First-principles data

alpha-quartz silica (P3221, No. 154), C–Ga defect pair (CO–GaSi), charge -1, spin 1, about C1 symmetry, nucleus: O with 2 Si at 1.61 to 1.62 Å, 3.1 Å from the atom with the most spin by DFT-HSE06 => principal component of A(¹⁷O) with the smallest absolute value -1.35 MHz, intermediate-magnitude principal value of the ¹⁷O hyperfine tensor -1.46 MHz, ¹⁷O HFC principal value A_ii (greatest in magnitude) -5.62 MHz, core-polarization contribution to the ¹⁷O isotropic hyperfine coupling constant 0.91 MHz
Si2N2O (Cmc21), O on N's site, charge 0, spin 1/2, about C1 symmetry, nucleus: O with 2 Si at 1.62 to 1.63 Å, 4.4 Å from the atom with the most spin by DFT-HSE06 (remark: this charge is never the stable one) => principal component of A(¹⁷O) with the smallest absolute value -4.04 MHz, intermediate-magnitude principal value of the ¹⁷O hyperfine tensor -4.11 MHz, ¹⁷O HFC principal value A_ii (greatest in magnitude) -6.44 MHz, core-polarization contribution to the ¹⁷O isotropic hyperfine coupling constant 0.49 MHz
ZrSiO4 (I41/amd), N on O's site, charge 0, spin 1/2, about Cs symmetry, nucleus: O with 1 Si at 1.63 Å and 2 Zr at 2.13 to 2.29 Å, 2.86 Å from the atom with the most spin, mean of 2 alike by DFT-HSE06 => principal component of A(¹⁷O) with the smallest absolute value -0.67 MHz, intermediate-magnitude principal value of the ¹⁷O hyperfine tensor -0.77 MHz, ¹⁷O HFC principal value A_ii (greatest in magnitude) -5.79 MHz, core-polarization contribution to the ¹⁷O isotropic hyperfine coupling constant 1.11 MHz
periclase (magnesium oxide), O self-interstitial (O_i), charge -1, spin 1/2, about D3d symmetry, nucleus: O with 3 Mg at 1.85 Å and 1 O at 1.88 Å, part of the defect and with the most spin, mean of 2 alike by DFT-HSE06 (remark: this charge is never the stable one) => principal component of A(¹⁷O) with the smallest absolute value -55.6 MHz, intermediate-magnitude principal value of the ¹⁷O hyperfine tensor -55.6 MHz, ¹⁷O HFC principal value A_ii (greatest in magnitude) -292 MHz, core-polarization contribution to the ¹⁷O isotropic hyperfine coupling constant 65.4 MHz
monoclinic HfO2 (P21/c), B on Hf's site, charge +1, spin 1, about C1 symmetry, nucleus: O with 3 Hf at 2.11 to 2.24 Å and 1 O at 2.19 Å, 3.84 Å from the atom with the most spin by DFT-HSE06 (remark: a lower, rearranged state exists) => principal component of A(¹⁷O) with the smallest absolute value 32.7 MHz, intermediate-magnitude principal value of the ¹⁷O hyperfine tensor 33.1 MHz, ¹⁷O HFC principal value A_ii (greatest in magnitude) -123 MHz, core-polarization contribution to the ¹⁷O isotropic hyperfine coupling constant 44.9 MHz
wurtzite ZnO (P63mc), interstitial N, charge +1, spin 1, about Cs symmetry, nucleus: O with 4 Zn at 1.92 to 1.98 Å, 2.95 Å from the atom with the most spin, mean of 2 alike by DFT-HSE06 => principal component of A(¹⁷O) with the smallest absolute value -2.77 MHz, intermediate-magnitude principal value of the ¹⁷O hyperfine tensor -2.87 MHz, ¹⁷O HFC principal value A_ii (greatest in magnitude) -9.32 MHz, core-polarization contribution to the ¹⁷O isotropic hyperfine coupling constant 1.60 MHz
monoclinic gallium oxide, Zn on the Ga site (ZnGa), charge +1, spin 1, on the Ga site with 4 O at a mean 1.84 Å, about Cs symmetry, nucleus: O with 2 Ga at 1.91 to 2.04 Å and 1 Zn at 2.01 Å, with the most spin, mean of 2 alike by DFT-HSE06 => principal component of A(¹⁷O) with the smallest absolute value 20.2 MHz, intermediate-magnitude principal value of the ¹⁷O hyperfine tensor 20.4 MHz, ¹⁷O HFC principal value A_ii (greatest in magnitude) -146 MHz, core-polarization contribution to the ¹⁷O isotropic hyperfine coupling constant 47.8 MHz
α-alumina, Fe at an interstitial site (Fe_i), charge -1, spin 1/2, about C1 symmetry, nucleus: O with 3 Al at 1.82 to 1.89 Å and 1 Fe at 1.86 Å, 1.86 Å from the atom with the most spin by DFT-HSE06 (remark: this charge is never the stable one) => principal component of A(¹⁷O) with the smallest absolute value 19.4 MHz, intermediate-magnitude principal value of the ¹⁷O hyperfine tensor 31.1 MHz, ¹⁷O HFC principal value A_ii (greatest in magnitude) 48.4 MHz, core-polarization contribution to the ¹⁷O isotropic hyperfine coupling constant -3.31 MHz
hafnon (hafnium silicate), Hf vacancy (VHf), charge +2, spin 1, about C2 symmetry, nucleus: O with 1 Si at 1.63 Å and 2 Hf at 2.12 to 2.33 Å, 2.65 Å from the atom with the most spin, mean of 2 alike by DFT-HSE06 (remark: the state is in doubt) => principal component of A(¹⁷O) with the smallest absolute value -0.21 MHz, intermediate-magnitude principal value of the ¹⁷O hyperfine tensor -0.82 MHz, ¹⁷O HFC principal value A_ii (greatest in magnitude) -12.8 MHz, core-polarization contribution to the ¹⁷O isotropic hyperfine coupling constant 3.36 MHz
monoclinic ZrO2 (P21/c), Ti on Zr's site, charge +1, spin 1/2, about C1 symmetry, nucleus: O with 3 Zr at 2.04 to 2.17 Å, 2.77 Å from the atom with the most spin by DFT-HSE06 (remark: a lower, rearranged state exists) => principal component of A(¹⁷O) with the smallest absolute value 0.22 MHz, intermediate-magnitude principal value of the ¹⁷O hyperfine tensor 0.40 MHz, ¹⁷O HFC principal value A_ii (greatest in magnitude) -17.0 MHz, core-polarization contribution to the ¹⁷O isotropic hyperfine coupling constant 4.76 MHz
rutile titanium dioxide (P42/mnm, No. 136), O vacancy (VO), charge 0, spin 1, about C1 symmetry, nucleus: O with 3 Ti at 1.87 to 2.00 Å, 4.04 Å from the atom with the most spin by DFT-HSE06 => principal component of A(¹⁷O) with the smallest absolute value 0.23 MHz, intermediate-magnitude principal value of the ¹⁷O hyperfine tensor 4.42 MHz, ¹⁷O HFC principal value A_ii (greatest in magnitude) 6.01 MHz, core-polarization contribution to the ¹⁷O isotropic hyperfine coupling constant -0.79 MHz
HZO (HfZrO4) (Pc, No. 7), Al on the Zr site (AlZr), polar orthorhombic phase, Hf and Zr in alternate (001) planes, charge +1, spin 1, about C1 symmetry, nucleus: O with 1 Al at 1.95 Å, 1 Zr at 2.05 Å and 1 Hf at 2.19 Å, 2.4 Å from the atom with the most spin by DFT-HSE06 (remark: a lower, rearranged state exists) => principal component of A(¹⁷O) with the smallest absolute value -2.64 MHz, intermediate-magnitude principal value of the ¹⁷O hyperfine tensor -10.4 MHz, ¹⁷O HFC principal value A_ii (greatest in magnitude) -36.1 MHz, core-polarization contribution to the ¹⁷O isotropic hyperfine coupling constant 11.3 MHz
cubic indium oxide, O–O defect pair (O_i–O_i), charge +1, spin 1/2, about C1 symmetry, nucleus: O with 1 O at 1.46 Å and 2 In at 2.08 to 2.24 Å, part of the defect, 2.64 Å from the atom with the most spin by DFT-HSE06 => principal component of A(¹⁷O) with the smallest absolute value 4.49 MHz, intermediate-magnitude principal value of the ¹⁷O hyperfine tensor 4.89 MHz, ¹⁷O HFC principal value A_ii (greatest in magnitude) -9.86 MHz, core-polarization contribution to the ¹⁷O isotropic hyperfine coupling constant 3.65 MHz
InGaZnO4 (P2/m), Ga on Zn's site next to Zn on Ga's site, Ga and Zn ordered in rows, charge +1, spin 1/2, about C1 symmetry, nucleus: O with 1 Ga at 1.95 Å and 2 Zn at 2.04 to 2.07 Å, with the most spin by DFT-HSE06 => principal component of A(¹⁷O) with the smallest absolute value 63.4 MHz, intermediate-magnitude principal value of the ¹⁷O hyperfine tensor 63.7 MHz, ¹⁷O HFC principal value A_ii (greatest in magnitude) -282 MHz, core-polarization contribution to the ¹⁷O isotropic hyperfine coupling constant 99.2 MHz
rutile GeO2 (P42/mnm), vacancy of Ge, charge 0, spin 1, about Cs symmetry, nucleus: O with 3 Ge at 1.83 to 1.90 Å, 4.49 Å from the atom with the most spin, mean of 2 alike by DFT-HSE06 (remark: a lower, rearranged state exists; the state is in doubt; the ground state is unsure) => principal component of A(¹⁷O) with the smallest absolute value -1.65 MHz, intermediate-magnitude principal value of the ¹⁷O hyperfine tensor -1.69 MHz, ¹⁷O HFC principal value A_ii (greatest in magnitude) -3.95 MHz, core-polarization contribution to the ¹⁷O isotropic hyperfine coupling constant 0.51 MHz
C-type yttrium oxide, O vacancy (VO), charge -1, spin 1/2, about C1 symmetry, nucleus: O with 4 Y at 2.21 to 2.29 Å, 4.54 Å from the atom with the most spin by DFT-HSE06 => principal component of A(¹⁷O) with the smallest absolute value -7.71 MHz, intermediate-magnitude principal value of the ¹⁷O hyperfine tensor -7.92 MHz, ¹⁷O HFC principal value A_ii (greatest in magnitude) -15.2 MHz, core-polarization contribution to the ¹⁷O isotropic hyperfine coupling constant 1.49 MHz
rutile SnO2 (P42/mnm), interstitial O, charge +1, spin 1/2, about C1 symmetry, nucleus: O with 3 Sn at 2.05 to 2.11 Å, 2.63 Å from the atom with the most spin by DFT-HSE06 => principal component of A(¹⁷O) with the smallest absolute value -2.09 MHz, intermediate-magnitude principal value of the ¹⁷O hyperfine tensor -2.20 MHz, ¹⁷O HFC principal value A_ii (greatest in magnitude) -10.2 MHz, core-polarization contribution to the ¹⁷O isotropic hyperfine coupling constant 1.95 MHz
tetragonal strontium titanate (I4/mcm, No. 140), Ti vacancy (VTi), charge -1, spin 1/2, about C1 symmetry, nucleus: O with 2 Ti at 1.86 to 2.06 Å and 3 Sr at 2.70 to 2.84 Å, 2.9 Å from the atom with the most spin by DFT-HSE06 (remark: this charge is never the stable one; the state is in doubt; some of the distortion may be the host's own) => principal component of A(¹⁷O) with the smallest absolute value -1.78 MHz, intermediate-magnitude principal value of the ¹⁷O hyperfine tensor -1.85 MHz, ¹⁷O HFC principal value A_ii (greatest in magnitude) -10.7 MHz, core-polarization contribution to the ¹⁷O isotropic hyperfine coupling constant 2.35 MHz